Ruddlesden–Popper Sr4Cr3O10, S-for-O substitution (site 4 of 4), S doping level: 5% by HISS (remark: not the ground state) -> net spin moment of the cell 12 μB, largest spin moment on one atom 1.990 μB
Cu2AlBS4 (I-4, #82), Zn-for-Al substitution, sublattice concentration 1/4 by N12 (remark: doubtful: the moment doesn't fit the electron count, so bands are partly filled on this k-mesh) -> net spin moment of the cell 0.748 μB, largest spin moment on one atom 0.053 μB